Simulation summary

SrGaAlTe4 in P4/nbm; r2SCAN+D3(BJ); V/N 32.8 Å3/atom
Li2ZnSiS4 in Pmn21; PBEsol+D3; CBM effective mass 0.28 m_0
Ba2Al4Si3As in P-4m2; r2SCAN; average DOS within approximately ±0.2 eV of the Fermi level 0.297 states/eV per atom
AlNbO4 in Pnc2, +1.6% axial strain in the [100] direction; PBEsol; minimum optical phonon frequency ω_min at the Γ point (imaginary modes negative) 147.7 cm^-1
rutile SnO2 in P42/mnm, +3% biaxial strain in (100), no Poisson relaxation; mBJ; calculated min. direct gap 2.330 eV [experimental value: unstrained SnO2 (rutile, P42/mnm): band gap = 3.7 eV (0 K)]
Ti3ReNi2 in P4/mmm, -3% axial strain in the [100] direction; r2SCAN; average DOS within approximately ±0.2 eV of the Fermi level 0.974 states/eV per atom; uniaxial stress (tension positive) -6.525 GPa
CsKH2I4 in I422, at p = 1.5 GPa; CHGNet 0.3.0 (machine-learned potential); minimum optical phonon frequency ω_min at the Γ point (imaginary modes negative) -833.0 cm^-1
CsKNaLuF6 in I-4; PBEsol; V/N 17.1 Å3/atom